DFT results

gas-phase dissociative ionization e⁻ + Mo(CO)5(PMe3) → Mo(CO)5⁺ + PMe3 + 2 e⁻ / PBE0-D3(BJ)//ωB97X-D3(BJ) (remark: not checked against measurements) / thermochemical threshold energy at 0 K 10.37 eV
gas-phase ion-pair formation e⁻ + HfMeF3 → HfMeF2⁺ + F⁻ + e⁻ / ωB97M-V//ωB97X-D3(BJ) (remark: not checked against measurements) / thermochemical threshold energy at 0 K 11.06 eV
electron-induced dipolar dissociation of gaseous BCl2(AsH3) into Cl⁻ and BCl(AsH3)⁺ / B2GP-PLYP-D3(BJ)//ωB97X-D3(BJ) (remark: not checked against measurements) / thermochemical threshold energy at 0 K 7.51 eV
gas-phase reaction e + B(OH2) → H2O⁺ + B + 2e / r2SCAN-D4//ωB97X-D3(BJ) (remark: not checked against measurements; the neutral has a lower form) / thermochemical threshold energy at 0 K 12.73 eV
the gas-phase dissociative ionization e⁻ + Ga(allyl)Me2 → GaMe2⁺ + allyl + 2 e⁻ / PBE0-D3(BJ)//ωB97X-D3(BJ) (remark: not checked against measurements) / thermochemical threshold energy at 0 K 8.35 eV
gas-phase dissociative electron attachment e⁻ + Se(OH)(OiPr) → Se(OH) + OiPr⁻ / B2GP-PLYP-D3(BJ)//ωB97X-D3(BJ) (remark: not checked against measurements) / thermochemical threshold energy at 0 K 0.74 eV
gas-phase DEA channel Si(OH)2 + e⁻ → Si(OH) + OH⁻ / CCSD(T)//ωB97X-D3(BJ) (remark: not checked against measurements) / thermochemical threshold energy at 0 K 3.60 eV
gas-phase dissociative electron attachment e⁻ + isoprene → CH3CCH2 + C2H3⁻, parent molecule: 2-methyl-1,3-butadiene / r2SCAN-D4//ωB97X-D3(BJ) (remark: not checked against measurements) / thermochemical threshold energy at 0 K 3.98 eV
gas-phase dipolar dissociation e⁻ + Co(CO)2(NO) → Co(CO)(NO)⁻ + CO⁺ + e⁻ / B2GP-PLYP-D3(BJ)//ωB97X-D3(BJ) (remark: not checked against measurements) / thermochemical threshold energy at 0 K 14.12 eV
gas-phase dissociative ionization e⁻ + BiPh2 → BiPh + Ph⁺ + 2 e⁻ / ωB97M-V//ωB97X-D3(BJ) (remark: not checked against measurements) / thermochemical threshold energy at 0 K 10.35 eV
gas-phase ion-pair formation e⁻ + InMe2(CF3) → InMe2⁺ + CF3⁻ + e⁻ / r2SCAN-D4//ωB97X-D3(BJ) (remark: not checked against measurements) / thermochemical threshold energy at 0 K 6.93 eV
gas-phase dissociative ionization e⁻ + Mo(NtBu)(NH2) → Mo(NtBu)⁺ + NH2 + 2 e⁻ / ωB97M-V//ωB97X-D3(BJ) (remark: not checked against measurements) / thermochemical threshold energy at 0 K 9.96 eV
dissociative electron capture by gaseous SiFCl2Br to give SiFClBr + Cl⁻ / B2GP-PLYP-D3(BJ)//ωB97X-D3(BJ) (remark: not checked against measurements) / thermochemical threshold energy at 0 K 1.15 eV
dissociative attachment process e + MoCl5(SH) → Cl + MoCl4(SH)⁻ in the gas phase / PBE0-D3(BJ)//ωB97X-D3(BJ) (remark: not checked against measurements) / thermochemical threshold energy at 0 K -2.78 eV
the gas-phase dissociative ionization e⁻ + C2F5Cl → CF2ClCF2⁺ + F + 2 e⁻, parent molecule: chloropentafluoroethane / PBE0-D3(BJ)//ωB97X-D3(BJ) / thermochemical threshold energy at 0 K 14.07 eV
gas-phase electron-impact dissociative ionization TiCl3(NSi2H6) + e⁻ → TiCl2(NSi2H6)⁺ (rearranged) + Cl + 2e⁻ / PBE0-D3(BJ)//ωB97X-D3(BJ) (remark: not checked against measurements) / thermochemical threshold energy at 0 K 11.30 eV